Calculated properties

the gas-phase reaction ZnCl(OEt) → ZnHCl + MeCHO was studied in ωB97M(2)//PBE0-D3(BJ) (remark: not checked against measurements), where its reaction enthalpy at 298 K equals 81.5 kJ/mol.
Within optB88-vdW//r2SCAN+rVV10, the reaction O-H* + HfCp(NMe2)3 → O-Hf(C5H5)(NMe2)2* + HNMe2 (HfCp(NMe2)3 = (cyclopentadienyl)tris(dimethylamido)hafnium) at a full inhibitor layer of acetylacetone (enol) (bound by Hacac + OH* → C5H7O2* + H2O; 3.3 per nm²), less one molecule per cell, on a-HfO₂ (6.7 OH/nm²) (1.19 nm² supercell) (remark: not checked against measurements; a surface atom is drawn up, over an unknown barrier; an unconfirmed saddle; one patch of a glass that a learned potential made) is found to have a transition-state energy (relative to the separated reactants) of 0.46 eV, an activation barrier (from the adsorbed state) of 1.43 eV and a shift of the transition-state energy by the inhibitor (inhibited less uninhibited surface, each at its best site) of 2.19 eV.
ferroelectric t-BaTiO₃(001) (P4mm) between (001)-oriented rhodium plates with no voltage across them (16 cation planes thick, ending in TiO2 below and BaO above, fcc Rh strained to fit the film, abrupt single-domain model, polarized toward the top interface, planes counted from the interface that the polarization points away from) was studied in r2SCAN+rVV10 (remark: not checked against measurements), where its mean cation Bader charge in cation plane 13 equals 2.28 e, its mean cation Bader charge in cation plane 14 equals 1.57 e, its mean cation Bader charge in cation plane 15 equals 2.27 e and its mean cation Bader charge in cation plane 16 equals 1.52 e.
the gas-phase reaction TeBr₃⁻ → TeBr₂⁻ + Br was studied in ωB97M-V//ωB97X-D3(BJ) (remark: not checked against measurements), where its dissociation energy at 0 K equals 2.07 eV.
One triplet O2 molecule in normal-density amorphous SiO₂ generated by bond switching (at one cell's bottleneck, in a ring of 7 Si and 7 O atoms, centred 2.44 Å from the nearest atom of the undisturbed glass, closest contact O to O 2.51 Å, at the transition state) was studied in r2SCAN+rVV10 (remark: the glass is a bond-switching model; the search can miss sites where the gas takes an electron or reacts), where its Bader charge of the molecule equals -0.03 e, its share of the free molecule's spin that stays on it equals 0.98, its bond length in the molecule equals 1.225 Å, its largest displacement of an atom of the glass equals 0.16 Å and its strain energy of the glass equals 0.09 eV.
Cleavage fracture on (103) planes in MoSi₂ (molybdenum disilicide) (I4/mmm) (C11b structure, cleaved between layers 2.00 Å apart, both surfaces terminated by Mo and Si) was studied in DFT-r2SCAN (remark: not checked against measurements; r2SCAN probably overstates the clean faces' magnetism), where its relaxed work of separation (both faces together, in the 1×1 cell) equals 4.84 J/m², its rigid work of separation (both faces together, unrelaxed) equals 5.08 J/m², its peak traction (in rigid separation) equals 44.0 GPa, its opening at the peak traction equals 0.53 Å and its rigid work of separation per broken bond equals 0.70 eV.
Co migration by the vacancy mechanism in TaSi2 (P6222) (on Ta's site, paired with a vacancy of Ta) was studied in PBEsol on r2SCAN geometries (remark: not checked against measurements), where its solute-vacancy binding energy (positive if they attract) equals 0.17 eV.
Within HSE06 (relaxed in HSE06), interstitial Cl in amorphous In-Ga-Zn oxide (In:Ga:Zn = 1:3:6) (at a site where it rests at charge -1 as a chloride ion, with Cl bonded to Zn at 2.43 Å, Ga at 2.51 Å, Zn at 2.79 Å, Fermi level at the conduction band minimum, against ½Cl2) (remark: a learned potential made the glass; not checked against measurements; one site in one model) is found to have a formation energy (charge -1) of -0.95 eV.
Ge–Si oxidation by HO₂⁻(aq) in SiGe modeled as the Ge(OH)₃-SiH₃ cluster (1 M etchant, +3 explicit H2O, multi-step oxidation) was studied in ωB97M-V/SMD//B3LYP-D4 (remark: this method missed its lab check), where its electronic energy of the third intermediate relative to the separated reactants (with the bond broken and nothing in its place) equals -123.1 kJ/mol, its electronic energy of the fourth transition state relative to the separated reactants (Si-O breaks and H transfer) equals -102.2 kJ/mol, its electronic energy of the fourth intermediate relative to the separated reactants (with the bond broken and nothing in its place) equals -144.9 kJ/mol, its electronic energy of the fifth transition state relative to the separated reactants (Ge-O forms, O-O breaks and 2 H transfers) equals -49.5 kJ/mol and its electronic energy of the product complex relative to the separated reactants equals -520.8 kJ/mol.
The etch step (*N)2SnF2 + HCl(g) → (*N)SnClF2 + *NH (HCl breaking the Sn-N back bond; once the site has reacted with 1 HF; Sn in place of the reacting Si atom; the site also has a dative bond to *NH2) on β-phase Si₃N₄ (0001) surface functionalized with NH₂ at 6.0 groups/nm² and NH at 6.0 groups/nm² (1.50 nm² surface cell) was studied in HSE06-D3(BJ)//r2SCAN+rVV10 (remark: r2SCAN+rVV10 missed its lab check on barriers; a higher saddle may lie on the way; a lower adsorbed state, with the proton already passed, may exist; a proton is already shared or passed in the adsorbed state), where its activation barrier (from the adsorbed state) equals 2.97 eV.
anatase TiO₂ co-doped with 1 Ga and 1 Sb on Ti sites per 8 formula units (lowest-energy configuration in the search, zero-stress geometry, symmetry P-42m) was studied in r2SCAN+rVV10 (remark: not checked against measurements), where its effective coordination number of Ga equals 5.9, its largest displacement of Ga from its ideal site equals 0.00 Å, its mean bond length of Sb equals 1.975 Å, its shortest bond of Sb equals 1.960 Å, its effective coordination number of Sb equals 6 and its largest displacement of Sb from its ideal site equals 0.00 Å.
rutile TiO2 with 1 In for Ti and 1 F for O in 8 formula units (lowest arrangement found, stress-free, space group Cm, the ideal rutile cell's axes a ≤ b) was studied in DFT-PBEsol (remark: not checked against measurements; undoped rutile TiO2 comes out much too soft; includes local shifts around the defects), where its mean polar displacement of Ti along a equals 0.019 Å, its mean polar displacement of Ti along b equals 0.019 Å and its mean polar displacement of Ti along c equals 0.013 Å.
Within RPBE//rev-vdW-DF2, the (0 0 1) face of RhSi (rhodium silicide) (Pnma) (outer planes as cut: Rh/Rh/Si/Si at depths of 0.0/0.6/1.5/2.3 Å, axes: 5.6 × 3.1 × 6.4 Å) (remark: not checked against measurements) is found to have a work function of 4.15 eV.
polar orthorhombic (Pca21) ZrO2 with Ti on 12.5% of the cation sites (stress-free, one quasi-random Zr28Ti4O64 cell, single domain, axis 1 the long one and 3 along the polarization as counted from fluorite) was studied in DFT-PBEsol (remark: not checked against measurements), where its elastic constant C44 equals 74 GPa, its elastic constant C55 equals 68 GPa and its elastic constant C66 equals 110 GPa.
rutile TiO2 with 2 Ga for Ti and 1 O vacancy in 8 formula units (lowest arrangement found, (001) film at -2% biaxial strain, space group Cm, the ideal rutile cell's axes a ≤ b) was studied in DFT (LDA) (remark: the same calculation in r2SCAN+rVV10 missed its lab check; functionals disagree on whether it's polar; r2SCAN+rVV10 missed a lab check of how strain shifts anatase's soft mode; undoped rutile TiO2 comes out much too soft), where its soft-mode frequency along a equals 19 cm-1, its soft-mode frequency along b equals 19 cm-1, its soft-mode frequency along c equals 137 cm-1, its soft-mode share of the ionic permittivity along a equals 0.78, its soft-mode share of the ionic permittivity along b equals 0.78 and its soft-mode share of the ionic permittivity along c equals 0.12.
the gas-phase dissociative electron attachment e⁻ + AsF2Br → AsF2 + Br⁻ was studied in B2GP-PLYP-D3(BJ)//ωB97X-D3(BJ) (remark: not checked against measurements), where its thermochemical threshold energy at 0 K equals -0.42 eV.